Simulation summary

Calculations on CsFeCu3As2 [P21/m] with r²SCAN+rVV10 yield a density of 6.52 g/cc, a ΔE vs. competing phases of 40 meV per atom, an E_coh of 3.67 eV per atom and a density of states at the Fermi energy of 0.29 per eV per atom.
Calculations on monoclinic RbMo2Br4Cl3 [C2, no. 5] with r²SCAN+U yield a density of 3.88 g/cc and a ΔE vs. competing phases of 37 meV per atom.